{"formula": "CuAgB2S2Se2", "sg": "C2", "case": "+1.6% biaxial strain in the (010) plane", "xc": "DFT-PBEsol", "remark": "without LO-TO splitting", "highest phonon wavenumber at q = 0 (without LO–TO splitting) [cm^-1]": 642}
{"formula": "CdHg2STe2", "sg": "C222", "xc": "DFT-PBEsol", "enthalpy of formation [eV atom⁻¹]": -0.1}
{"formula": "LiHF", "sg": "C2/m", "xc": "rev-vdW-DF2", "volume per atom [Å³ per atom]": 9}
{"formula": "CsNaLiF3", "sg": "I4mm", "xc": "DFT-PBEsol", "average electronic part of the relative permittivity": 2.277, "mean long-wavelength refractive index": 1.509, "birefringence (n_e − n_o)": -0.004}
{"formula": "LaIrH6", "sg": "R-3m", "case": "+2.4% biaxial strain in the (11-20) plane", "xc": "DFT-PBEsol", "lowest Γ-point phonon frequency excluding acoustic modes (imaginary reported as negative) [cm^-1]": 62.55, "average electronic part of the relative permittivity": 7.180, "mean long-wavelength refractive index": 2.680}
{"formula": "CrB-type zirconium monosilicide", "case": "+2.4% uniaxial strain along [010], other dimensions held", "xc": "HISS", "lowest Γ-point phonon frequency excluding acoustic modes (imaginary reported as negative) [cm^-1]": 162.8}
{"formula": "MgGa2Se2Te2", "sg": "C2", "case": "+2% biaxial strain in the (100) plane, other dimensions held", "xc": "MACE-MPA-0 (machine-learned potential)", "ΔE vs. the undeformed cell [meV atom⁻¹]": 5.238, "average of the two in-plane principal stresses (tension taken as positive) [GPa]": 1.334}
{"formula": "B2NP", "sg": "P-4m2", "case": "+2% biaxial strain in the (001) plane", "xc": "GFN1-xTB (tight binding)", "calculated band gap [eV]": 2.9}
{"formula": "Ba2CdH6", "sg": "Fm-3m", "xc": "DFT-r2SCAN", "enthalpy of formation [eV atom⁻¹]": -0.4}
{"formula": "CuAu2NiIn", "sg": "P3m1", "xc": "DFT-r2SCAN", "enthalpy of formation [eV atom⁻¹]": 0.1}
{"formula": "chalcopyrite cadmium silicon arsenide", "xc": "PET-OMat-S+D3(BJ) (machine-learned potential)", "enthalpy of formation [eV atom⁻¹]": -0.1, "expt.": "formation enthalpy -74.5 kJ/mol"}
{"formula": "InGa5Sb6", "sg": "P31m", "xc": "DFT-r2SCAN", "remark": "without LO-TO splitting", "highest phonon wavenumber at q = 0 (without LO–TO splitting) [cm^-1]": 223}
{"formula": "ScTaB4", "sg": "Immm", "xc": "SevenNet-l3i5 (machine-learned potential)", "remark": "without LO-TO splitting", "highest phonon wavenumber at q = 0 (without LO–TO splitting) [cm^-1]": 776}
{"formula": "VCr3B2", "sg": "Fmm2", "xc": "DFT-r2SCAN", "lowest Γ-point phonon frequency excluding acoustic modes (imaginary reported as negative) [cm^-1]": -155.7}
{"formula": "magnesium telluride (MgTe)", "sg": "R3m", "case": "at 1 GPa", "xc": "DFT-PBEsol", "remark": "without LO-TO splitting", "highest phonon wavenumber at q = 0 (without LO–TO splitting) [cm^-1]": 278}
{"formula": "Ba4BiAsO8", "sg": "Cmmm", "case": "-0.75% uniaxial strain along [100]", "xc": "r²SCAN-L", "ΔE vs. the undeformed cell [meV atom⁻¹]": 0.470, "uniaxial stress σ (positive in tension) [GPa]": -0.962}
{"formula": "CdHfN2", "sg": "I-42d", "xc": "HSE06+BSE", "n at 589 nm including e–h interaction": 2.678}
{"formula": "Ti2SiGeO8", "sg": "I-4m2", "xc": "r²SCAN-L", "m_e* [m0]": 4.86}
{"formula": "Cd4HgSeTe4", "sg": "I-4", "case": "+2.4% uniaxial strain along [110], other dimensions held", "xc": "DFT-PBEsol", "calculated direct gap E_g,dir [eV]": 0.203}
{"formula": "ScAl3N4", "sg": "R3m", "case": "+0.75% biaxial strain in the (0001) plane", "xc": "DFT-r2SCAN", "calculated direct gap E_g,dir [eV]": 3.711}
{"formula": "ScAl5N6", "sg": "P-4m2", "xc": "DFT-PBEsol", "total (electronic + ionic) dielectric constant": 9}
{"formula": "BaAsF", "sg": "Cmcm", "case": "-2% biaxial strain in the (001) plane", "xc": "HSEsol+SOC", "ΔE vs. the undeformed cell [meV atom⁻¹]": 6.683, "average of the two in-plane principal stresses (tension taken as positive) [GPa]": -2.442}
{"formula": "Cs2Rb2AuIBr2", "sg": "Cmmm", "xc": "PBE0", "remark": "doubtful: it includes the strain energy of another functional's geometry", "ΔH_mix relative to Cs2Rb2AuBr3 (Cmmm) and Cs2Rb2AuI3 (Cmmm) [meV atom⁻¹]": 10.28}
{"formula": "HP1-silicon disulfide", "case": "at 2 GPa", "xc": "HSE06+D3", "longest Si–X distance (X = first-shell neighbor) [Å]": 2.123, "volume change [%]": -10.34}